[r2SCAN] Si2N2O (Cmc21): hole effective mass (harmonic mean over directions) = 2.385 m₀